Simulation summary

Sc$_{2}$Si$_{4}$Ta$_{2}$Ti [Pnma] / r²SCAN / magnetic moment per atom: 0.00 μ_B/atom
K4CuCl5 [P21/m] / r²SCAN / modulus of elasticity in shear: 7 GPa / Young's modulus E: 17 GPa